First-principles data

Formula & Symmetry & System & Functional & Remark & Substitution energy E_sub [eV] \\
\hline
Na4MgGe2Se6 & C2 & Ca_Na (site 4 of 4), substituted fraction x = 1/8 & r2SCAN meta-GGA & - & -0.7 \\
NbCr4Ga & F-43m & Si_Ga, substituted fraction x = 1/4 & HSE06 hybrid DFT & - & -0.3 \\
Hg2Zn4STe5 & P1 & In_Zn (site 4 of 4), substituted fraction x = 1/12 & DFT (PBEsol) & - & 0.8 \\
Mg2RuPt9 & P4/mmm & Au_Pt (site 3 of 4), substituted fraction x = 1/18 & HSE06 hybrid DFT & doubtful: it includes the strain energy of another functional's geometry & 0.4 \\
NaInGe & F-43m & Cd_Na, substituted fraction x = 1/8 & DFT-LDA & doubtful: it includes the strain energy of another functional's geometry & 1.1 \\
trivanadium tetrasulfide & P6_3/m & N_S (4-fold site), substituted fraction x = 1/16 & r2SCAN meta-GGA & - & 1.1 \\
Sc5Ge3 & P6_3/mcm & Au_Sc (8-fold site), substituted fraction x = 1/20 & r2SCAN meta-GGA & - & 1.6 \\
Na2LiTaS4 & P-42m & Zr_Ta, substituted fraction x = 1/4 & DFT (PBEsol) & - & 1.0 \\
LaLuSc2O6 & Imm2 & N_O (site 3 of 3), substituted fraction x = 1/18 & r2SCAN meta-GGA & - & 5.6 \\
CoCuF6 & R-3 & Rh_Co, substituted fraction x = 1/4 & DFT (PBEsol) & doubtful & 0.3 \\
Al4As3Sb & Cm & S_As (site 3 of 4), substituted fraction x = 1/12 & r2SCAN meta-GGA & - & 0.5 \\
ScIn4GaN6 & P3 & Pb_In (site 1 of 2), substituted fraction x = 1/12 & HSE06 hybrid DFT & doubtful: it includes the strain energy of another functional's geometry & 2.5 \\
tantalum phosphide & I4_1md & B_P, substituted fraction x = 1/18 & r2SCAN meta-GGA & doubtful & 2.3 \\
Fe5Si3 & P63/mcm & Cu substituting for Si, 1 in 12 & DFT-LDA & doubtful: it includes the strain energy of another functional's geometry & 2.8 \\
Pd2In3 & P-3m1 & Mn substituting for Pd, 1 in 12 & DFT (PBEsol) & - & 1.9 \\
V3P & Pm-3n & Se_P, substituted fraction x = 1/8 & HSE06 hybrid DFT & - & 1.4 \\
Sc2AgAl2 & P4/mbm & Pt_Ag, substituted fraction x = 1/6 & HSE06 hybrid DFT & - & -2.3 \\
FeCoPt2 & Cmmm & Ni_Fe, substituted fraction x = 1/8 & r2SCAN meta-GGA & - & 0.3 \\
Yb2MnSe4 & I4_1/amd & Bi_Mn, substituted fraction x = 1/4 & SevenNet-l3i5 (machine-learned potential) & - & -0.1 \\
Cd2HgZnTe4 & R3m & Ga_Hg, substituted fraction x = 1/4 & optB88-vdW & doubtful: it includes the strain energy of another functional's geometry & -0.1 \\
Zr2InC & R-3m & Sn_In, substituted fraction x = 1/7 & HSE06 hybrid DFT & - & -0.4 \\
Ge8SSe3Te4 & Pm & Bi_Te (site 4 of 4), substituted fraction x = 1/8 & HSE06 hybrid DFT & doubtful: it includes the strain energy of another functional's geometry & 1.2 \\
Fe5Co3B8 & Cm & Zn_Co (site 1 of 2), substituted fraction x = 1/6 & r2SCAN meta-GGA & doubtful & 1.6 \\
Sn3Ge6Si & Cm & Sb substituting for Sn (site 1 of 3), 1 in 9 & r2SCAN meta-GGA & - & 0.7 \\
Ga7AlN5As3 & P3m1 & In_Ga (next to 1 N), substituted fraction x = 1/14 & SOGGA & doubtful: it includes the strain energy of another functional's geometry & 1.8 \\
HfB2 & P-3m1 & S substituting for B, 1 in 36 & SevenNet-0 (machine-learned potential) & - & 2.0 \\
iridium & I4/mmm & Sc_Ir, substituted fraction x = 1/36 & HSE06 hybrid DFT & - & -2.6 \\
Ca3MgO4 & Pmmm & Li substituting for Mg, 1 in 4 & DFT-LDA & doubtful: it includes the strain energy of another functional's geometry & 3.3 \\
Y2Pt3Pd3 & Pmmm & Ag substituting for Pt (site 3 of 3), 1 in 12 & vdW-DF2 & doubtful: it includes the strain energy of another functional's geometry & 0.6 \\
zinc-blende MgSe & F-43m & W substituting for Mg, 1 in 27 & r2SCAN+D3(BJ) & doubtful: it includes the strain energy of another functional's geometry & 6.4 \\
MnFeSi2 & P4/mmm & Co_Fe, substituted fraction x = 1/8 & optPBE-vdW & doubtful: it includes the strain energy of another functional's geometry & -0.2 \\
Mg2RuH4 & Cmcm & Rh substituting for Ru, 1 in 8 & r2SCAN meta-GGA & - & 0.5 \\